Within MACE-MPA-0 (machine-learned potential), In4Sb3Bi (P-43m) (+3% biaxial strain in the (001) plane) (remark: without LO-TO splitting) is found to have a top zone-centre optical mode of 164 cm^-1.

trigonal rhodium aluminum silicide Rh<sub>2</sub>AlSi<sub>2</sub> (#164) was studied in HISS, where its single-crystal elastic constant C33 equals 410.2 GPa, its single-crystal elastic constant C44 equals 52.26 GPa, its Poisson's ratio (Hill) equals 0.337, its aggregate compressional wave velocity V<sub>P</sub> equals 6.695 km s⁻¹, its polycrystalline transverse sound velocity equals 3.319 km s⁻¹ and its elastic Debye temperature θ<sub>D</sub> equals 459.9 K.

Within DFT (PBEsol), Heusler HfPd<sub>2</sub>Sn (#225) (remark: without LO-TO splitting) is found to have a top zone-centre optical mode of 147 cm^-1.

rhombohedral ordered In<sub>0.5</sub>Al<sub>0.5</sub>P (#160) was studied in DFT-LDA, where its average volume per atom equals 22.4 Å3/atom.